First-principles data

GGA-PBEsol gives Ti diffusion along the coincidence interface of Mo(110) with β-Si3N4(0001) (matched at 15:2 surface cells, rotated by 19.5°, Si3N4 strained by 3.6% and 1.5%) (remark: the same calculation in r2SCAN missed its lab check; an idealized interface) an E$_{a}$ along [$\bar{1}$11], with any defect formation energy included of 3.97 eV, an E$_{a}$ along [1$\bar{1}$2], with any defect formation energy included of 3.97 eV, an activation energy in the easiest direction minus the bulk value of -0.42 eV and a difference between grain-boundary and bulk activation energies plus segregation energy (lowest-barrier direction) of -1.01 eV.
rev-vdW-DF2 gives the HfSi(210) surface reaction SiCl$_{2}$I* → SiCl$_{2}$* + I* (Si-terminated slab, cell edges b < c < a) (remark: this method missed its lab check) an energy barrier for the surface reaction from the adsorbed initial state of 0.09 eV.
r²SCAN on HSE06 geometries predicts that Au on a lattice site neighboring S on a lattice site in Si (charge 0, spin 1/2, about Cs symmetry, nucleus: Si with 3 Si at 2.32 to 2.34 Å and 1 Au at 2.35 Å, 2.35 Å from the atom with the most spin) (remark: the isotropic part lacks core polarization) has an isotropic ²⁹Si hyperfine parameter A$_{iso}$ of 22.7 MHz and an anisotropic ²⁹Si hyperfine constant b (A∥ = a + 2b) of 0.81 MHz.
r²SCAN predicts that an O atom (bonded to 1 In, 1 Ga and 2 Zn at 1.86 to 2.43 Å) in non-crystalline In–Ga–Zn oxide with [In]:[Ga]:[Zn] = 1:1:2 (defect-free, quenched sample 8) (remark: such values missed their lab check; a learned potential made the glass) has a ¹⁷O quadrupole coupling C_Q (eQV_zz/h) of 2.96 MHz and a quadrupolar asymmetry parameter η$_{Q}$ of 0.65.
HSE06 on r²SCAN geometries predicts that an O atom (neighbours Ga at 1.80 Å (which has 4 O), Zn at 1.92 Å (4 O), Zn at 1.94 Å (2 O); 3.05 Å from the defect) at an O vacancy holding one H (charge -1; as H on metal; the missing O was bonded to 1 Ga and 3 Zn; nearest metals Zn at 1.5 Å, Ga at 1.7 Å, Zn at 2.0 Å, Zn at 2.3 Å and Ga at 3.5 Å) in non-crystalline In–Ga–Zn oxide with [In]:[Ga]:[Zn] = 1:3:6 (remark: such values missed their lab check; a learned potential made the glass; metals trap two of the electrons, and in HSE06 such forms are almost never as stable as charge +1) has a ¹⁷O quadrupole coupling C_Q (eQV_zz/h) of 4.68 MHz and a quadrupolar asymmetry parameter η$_{Q}$ of 0.61.
RPBE at r²SCAN's lattice gives P-site C neighboring a vacant P site in InP (charge 0, C1 symmetry) an average C–In bond length (3 bonds of the defect C, 64-site supercell, single k-point) of 2.218 Å.
DD-PBE0 on HSE06 geometries gives C on O's site next to F on O's site in monoclinic ZrO2 (space group P21/c) (charge 0, spin 1/2, on the O site with 4 Zr at a mean 2.21 Å and the O site with 3 Zr at a mean 2.09 Å, about C1 symmetry, nucleus: O with 4 Zr at 2.14 to 2.30 Å, 2.75 Å from the atom with the most spin) (remark: this charge is never the stable one) an isotropic part of the ¹⁷O hyperfine tensor of -12.1 MHz, an axial component of the ¹⁷O hyperfine tensor, (A∥ − A$_{iso}$)/2 of -5.86 MHz and a Voronoi atomic spin population ρ of 0.038 electrons.
r²SCAN gives cubic BN (F-43m) doped with O on 3.12% of the N sites (2.7×10²¹ cm⁻³) (periodic array of neutral dopants, at the undoped r2SCAN lattice, no spin-orbit coupling) (remark: not checked against measurements) a VBM shift upon doping, with host-core alignment of -0.123 eV, a spectral weight retained by the valence band edge of 99 %, a VBM weight on O of 1.7 %, a change in CBM energy due to doping, with the host atom cores as reference of -0.136 eV, a remaining spectral weight at the bottom of the conduction band of 97 % and an O contribution to the conduction band minimum of 2.4 %.